First-principles data

We ran r2SCAN on a neutral gallium vacancy defect (VGa) (next to 3 As and 1 P) in Ga$_{3}$AlP$_{3}$As in P3m1 (32-atom cell) and found that its mean outward shift of the defect site's first shell of neighbours is -0.106 Å and its largest shift of a host atom is 0.164 Å.

We ran PBEsol on a neutral bromine vacancy defect (Va$_{Br}$) in ScV$_{2}$N$_{2}$Br in P$\bar{6}$m2 (24-atom cell) and found that its mean outward shift of the defect site's first shell of neighbours is 0.001 Å and its largest shift of a host atom is 1.704 Å.

When a neutral S vacancy (site 1 of 3) in HfZrS3Te in P3m1 (24-atom cell) is calculated with PBE+D3(BJ), the mean outward shift of the defect site's first shell of neighbours is 0.041 Å and the largest shift of a host atom is 0.042 Å.

When a neutral selenium vacancy defect (VSe) (next to 4 Cd) in MgCd$_{4}$Se$_{3}$Te$_{2}$ in Cm (30-atom cell) is calculated with r2SCAN, the mean outward shift of the defect site's first shell of neighbours is -0.183 Å and the largest shift of a host atom is 0.872 Å.

When a neutral selenium vacancy defect (VSe) in HfReS$_{2}$Se$_{2}$ in P$\bar{6}$m2 (24-atom cell) is calculated with PBE+D3(BJ), the mean outward shift of the defect site's first shell of neighbours is 0.206 Å and the largest shift of a host atom is 0.406 Å.

We ran r2SCAN on a neutral lanthanum vacancy defect (VLa) in L12 La$_{3}$In in Pm$\bar{3}$m (32-atom cell) and found that its mean outward shift of the defect site's first shell of neighbours is -0.158 Å and its largest shift of a host atom is 0.296 Å.

We ran PBEsol on a neutral Zr vacancy in VZr in Pm-3m (32-atom cell) and found that its mean outward shift of the defect site's first shell of neighbours is 0.043 Å and its largest shift of a host atom is 0.045 Å.

When a neutral tellurium-on-titanium antisite (TeTi) in TiSTe in P3m1 (27-atom cell) is calculated with PBE+D3(BJ), the mean outward shift of the defect site's first shell of neighbours is 0.193 Å and the largest shift of a host atom is 0.198 Å.

When a neutral nitrogen vacancy defect (VN) (next to 6 Hf) in HfNbN$_{2}$ in P$\bar{3}$m1 (32-atom cell) is calculated with LDA, the mean outward shift of the defect site's first shell of neighbours is 0.019 Å and the largest shift of a host atom is 0.019 Å.

We ran r2SCAN on a neutral silicon vacancy defect (VSi) (site 4 of 4) in Ti$_{3}$IrSi$_{4}$ in Pm (32-atom cell) and found that its mean outward shift of the defect site's first shell of neighbours is -0.034 Å and its largest shift of a host atom is 0.195 Å.

When a neutral zinc vacancy defect (VZn) in B2 TiZn in Pm$\bar{3}$m (32-atom cell) is calculated with PBEsol, the mean outward shift of the defect site's first shell of neighbours is -0.132 Å and the largest shift of a host atom is 0.132 Å.

We ran PBEsol on a neutral nitrogen vacancy defect (VN) (next to 3 Hf and 3 Ti) in Hf$_{2}$TiN$_{3}$ in P$\bar{3}$m1 (24-atom cell) and found that its mean outward shift of the defect site's first shell of neighbours is 0.052 Å and its largest shift of a host atom is 0.083 Å.

When a neutral Zn vacancy in Zn2SSe in P-4m2 (32-atom cell) is calculated with PBE, the mean outward shift of the defect site's first shell of neighbours is -0.073 Å and the largest shift of a host atom is 0.155 Å.

We ran PBEsol on a neutral molybdenum vacancy defect (VMo) in TaWMo$_{2}$ in Fm$\bar{3}$m (32-atom cell) and found that its mean outward shift of the defect site's first shell of neighbours is -0.043 Å and its largest shift of a host atom is 0.093 Å.

When a neutral zirconium-on-titanium antisite (ZrTi) in ZrTi$_{2}$N$_{3}$ in P$\bar{3}$m1 (24-atom cell) is calculated with PBE, the mean outward shift of the defect site's first shell of neighbours is 0.057 Å and the largest shift of a host atom is 0.062 Å.

We ran PBEsol on a neutral cobalt-on-aluminum antisite (CoAl) (14-fold site) in RuCo$_{3}$Al$_{4}$ in P4/mmm (32-atom cell) and found that its mean outward shift of the defect site's first shell of neighbours is -0.015 Å and its largest shift of a host atom is 0.044 Å.

We ran PBE on a neutral tin vacancy defect (VSn) (site 2 of 2) in Sn$_{2}$Ge$_{3}$SiN$_{8}$ in Pm (28-atom cell) and found that its mean outward shift of the defect site's first shell of neighbours is -0.002 Å and its largest shift of a host atom is 0.355 Å.

We ran PBE+D3(BJ) on a neutral zinc-on-tin antisite (ZnSn) (site 2 of 3) in Sn$_{3}$ZnO$_{4}$ in P$\bar{1}$ (32-atom cell) and found that its mean outward shift of the defect site's first shell of neighbours is 0.055 Å and its largest shift of a host atom is 0.117 Å.

When a neutral Cs vacancy (site 1 of 2) in Cs4HfZrI12 in R-3m (36-atom cell) is calculated with PBEsol, the mean outward shift of the defect site's first shell of neighbours is -0.002 Å and the largest shift of a host atom is 0.090 Å.

When a neutral selenium-on-molybdenum antisite (SeMo) in NbMoSe$_{4}$ in Cm (36-atom cell) is calculated with PBE+D3(BJ), the mean outward shift of the defect site's first shell of neighbours is 0.128 Å and the largest shift of a host atom is 0.221 Å.

When a neutral niobium vacancy defect (VNb) in ilmenite-type lithium niobate in R$\bar{3}$ (40-atom cell) is calculated with PBE, the mean outward shift of the defect site's first shell of neighbours is 0.496 Å and the largest shift of a host atom is 0.536 Å.

When a neutral Hf vacancy (next to 1 C and 5 N) in Hf3CN2 in I4/mmm (30-atom cell) is calculated with PBE, the mean outward shift of the defect site's first shell of neighbours is 0.123 Å and the largest shift of a host atom is 0.129 Å.

We ran r2SCAN on a neutral Si vacancy in beta-cristobalite SiO2 in I-42d (24-atom cell) and found that its mean outward shift of the defect site's first shell of neighbours is 0.104 Å and its largest shift of a host atom is 0.211 Å.

We ran PBE on a neutral niobium vacancy defect (VNb) in Na$_{2}$TaNbO$_{6}$ in R$\bar{3}$ (40-atom cell) and found that its mean outward shift of the defect site's first shell of neighbours is 0.024 Å and its largest shift of a host atom is 0.413 Å.